We ran DFT (PBEsol) on KYO2 [P63/mmc] and found that its volume per atom is 15.7 A^3/atom. When Hf2TiV3In2C2 [Fmmm] is calculated with HSE06 hybrid DFT, the enthalpy of formation is -0.41 eV per atom. When Al2CO [R-3m] is calculated with vdW-DF, the softest optical mode frequency at q = 0 (negative if unstable) is 140.8 cm⁻¹. We ran BEEF-vdW on epsilon-Cu3Sn [Pmmn] (+3% shear strain between [010] and [100]) and found that its calculated E_g is 0.00 eV. When unstrained Cu3Sn (phase not stated) is measured, the band gap is 0 eV (a metal, no gap).